DFT results

Q: What does full matrix elements in PBEsol, on HSE06's bands give for Al2TeS2 (I41md, no. 109)?
A: The hole mobility μ_h (full matrix elements) is 3 cm²/Vs.

Task: estimate the anisotropic Eliashberg theory in r2SCAN result for Sc4Ni2InSi4 (C2/m, no. 12).
Answer: anisotropic Eliashberg T_c (r2SCAN) 0.0 K

Q: What does r2SCAN+rVV10 give for Ruddlesden-Popper Ba2SnO4?
A: The ρ is 6.68 g/cm^3, the formation energy ΔE_cp relative to the most competing phases is -29 meV atom⁻¹ and the cohesive energy (E_coh) is 5.46 eV/atom.
In the lab, Ba2SnO4 (I4/mmm) shows a density of 6.4 g/cm³ (nanostructure, experimental, nanocrystalline powder, hydrostatic in toluene).

Q: What does PBEsol, with HSE06's band energies give for ordered Mg0.75Zn0.25O (Pm-3m, no. 221)?
A: The acoustic phonon contribution to electron resistivity (to the nearest 5%) is 0.00 %, the electron momentum scattering time is 52 fs, the electron mobility μ_e along the most favorable axis, from full electron–phonon matrix elements is 290 cm²/Vs, the absolute value of the Seebeck coefficient S at n = 10¹⁸ cm⁻³ (n-type, same model) is 290 μV/K, the electron density-of-states effective mass (HSE06) is 0.30 m0 and the electron weighted mobility μ_w (mobility × DOS mass^(3/2)) is 49 cm²/Vs.

Q: What does r²SCAN give for MgBeO2 (I-42d)?
A: The ΔE_f is -2.83 eV/atom.

Task: estimate the linear response in r2SCAN result for Ru5CuAl6 (Immm, no. 71).
Answer: r2SCAN e-ph coupling parameter λ (incl. SOC correction, if any) 0.20

Task: estimate the r²SCAN result for KAlSi3O8 (P-1).
Answer: bulk modulus K 64 GPa
In experiments on it, the bulk modulus is 60 GPa (microcline, single crystal, high-pressure X-ray diffraction).

Task: estimate the r2SCAN+rVV10 result for Sr2Rh7P6 (P-421m).
Answer: ρ 7.15 g/cm^3, formation energy ΔE_cp relative to the most competing phases 8 meV atom⁻¹, cohesive energy (E_coh) 5.39 eV/atom and density of states at the Fermi level 0.46 per eV per atom

Q: What does r²SCAN give for Hf2Zr2C3O (R-3m, no. 166)?
A: The magnetization M is 0.00 μB/atom.

Task: estimate the r²SCAN result for a (11-21)-oriented LaF3 surface (P63/mmc, no. 194).
Answer: surface formation energy 0.78 J m-2

Task: estimate the r²SCAN result for the (001) surface of Pt5InP (P4/mmm).
Answer: surface formation energy 1.40 J m-2

Q: What does r²SCAN give for ordered W0.2Mo0.8 (C2/m, no. 12)?
A: The magnetization M is 0.00 μB/atom.

Task: estimate the r2SCAN+rVV10 result for HgBiAs (Cm, no. 8).
Answer: magnetization M 0.00 μB/atom

Q: What does a fit to the RPA's screening (on r2SCAN's bands) give for ZnGeAsP (I212121)?
A: The inverse screening length is 1.22 Å⁻¹.

Task: estimate the r2SCAN+rVV10 result for MgZn2Se3 (Imm2, no. 44).
Answer: ρ 4.60 g/cm^3, formation energy ΔE_cp relative to the most competing phases 20 meV atom⁻¹ and cohesive energy (E_coh) 3.24 eV/atom

Q: What does Boltzmann equation in r2SCAN, with O's mass set to 4 give for hexagonal La2O2S (P-3m1) (temperature: 300, grain: 20, mass of: O, mass: 4.0)?
A: The off-diagonal share of the phonon thermal conductivity at 300 K from r2SCAN Boltzmann transport with one atomic species assigned a different mass is 1.00 %, the 4-phonon to total scattering rate ratio τ_4ph⁻¹/τ_tot⁻¹ for heat-carrying modes with one element's mass rescaled (phonon BTE, r2SCAN, 300 K) is 5.0 %, the κ-weighted median phonon MFP at 300 K with mass substitution on one element (Boltzmann transport, r2SCAN meta-GGA) is 45.9 nm, the BTE-calculated LTC along the a axis at 300 K using r2SCAN with one element assigned a different mass is 18.12 W m⁻¹ K⁻¹, the b-direction κ_ph at 300 K from the Peierls–Boltzmann equation at the r²SCAN level, with one element assigned a different atomic mass is 18.12 W m⁻¹ K⁻¹ and the κ_L along c at 300 K (r2SCAN BTE, mass of one atomic species changed) is 11.93 W m⁻¹ K⁻¹.